Calculated properties

MACE-MPA-0 (machine-learned potential) run on SrIrIn [Pnma] (remark: without LO-TO splitting) finished: highest zone-center phonon = 148 cm⁻¹
GGA-PBEsol run on V7Fe [I4/mmm] (remark: without LO-TO splitting) finished: highest zone-center phonon = 310 cm⁻¹
EAM (force field) run on Pd8Ag3 [C2/m] (remark: without LO-TO splitting) finished: highest zone-center phonon = 199 cm⁻¹
MACE-MPA-0 (machine-learned potential) run on Co5Fe3 [Cmmm] (remark: without LO-TO splitting) finished: highest zone-center phonon = 267 cm⁻¹
r²SCAN+D3(BJ) run on C16H8N2 [P-1] (remark: without LO-TO splitting) finished: highest zone-center phonon = 3206 cm⁻¹
rev-vdW-DF2 run on Al2SeSCl2 [Pm] (remark: without LO-TO splitting) finished: highest zone-center phonon = 558 cm⁻¹
GGA-PBEsol run on MgGa2Se2S2 [C2] (remark: without LO-TO splitting) finished: highest zone-center phonon = 352 cm⁻¹
GGA-PBEsol run on Sc6CN2 [C2/m] (remark: without LO-TO splitting) finished: highest zone-center phonon = 545 cm⁻¹
DFT-LDA run on PbZrN2 [R-3m] (remark: without LO-TO splitting) finished: highest zone-center phonon = 560 cm⁻¹
PET-OMAD-S (machine-learned potential) run on LuYAl6 [P4/mmm] (remark: without LO-TO splitting) finished: highest zone-center phonon = 287 cm⁻¹
GGA-PBEsol run on RuAsSe [P21] (remark: without LO-TO splitting) finished: highest zone-center phonon = 321 cm⁻¹
MACE-MPA-0 (machine-learned potential) run on PdNiSn [P4/nmm] (remark: without LO-TO splitting) finished: highest zone-center phonon = 229 cm⁻¹